Calculated properties

| Formula | Symmetry | System | Theory | Remark | Result |
|---|---|---|---|---|---|
| Ga₆InN₇ | R3m, #160 | - | PET-OMat-S (machine-learned potential) | - | lowest optical phonon at the zone centre (negative if imaginary) 56.81 cm⁻¹ |
| GaRh₂U₂ | P4/mbm, #127 | - | PBEsol | - | density 13.32 g/cm³; mean distance to the nearest neighbour 2.681 Å; lattice constant a 7.190 Å; lattice constant c 3.625 Å; mean distance from the Rh site to its 9 nearest neighbours 2.803 Å |
| Cu₄PbSrO₆ | C2/m, #12 | -1.5% uniaxial strain along [100] | PBEsol | - | volume 13.2 Å³/atom |
| TiCs₂F₂Cl₄ | C2/m, #12 | - | HSE06+BSE | - | binding energy of the lowest direct exciton 2.070 eV; energy of the lowest bright exciton 1.679 eV |
| GaBa₂O₃Br | P4/nmm, #129 | at 6 GPa | HSE06 | - | mean electron mass 0.39 m_e |
| Mo₃WSe₈ | P-6m2, #187 | - | r²SCAN+D3(BJ) | - | volume 20.5 Å³/atom |
| Pd₁₁Mn | Immm, #71 | - | PBEsol | not the ground state; without LO-TO splitting | top optical phonon 225 cm-1 |
| KNaBeGeI6 | R3 | - | revM06 | - | computed smallest direct gap 5.443 eV |
| CuCo₈ | I4/mmm, #139 | - | PBEsol | - | energy of formation 0.06 eV/atom |
| In6PSb5 | Pmmm | - | r2SCAN | - | density of states within about 0.4 eV of the Fermi level 0.495 states/eV per atom |
| Al₄GaY₂Si | Amm2, #38 | +1.5% biaxial strain in the (001) plane | PBEsol | - | volume 18.8 Å³/atom |
| Cs4CdSc2Cl12 | R-3m | - | PET-OMAD-S (machine-learned potential) | - | volume 28.9 Å³/atom |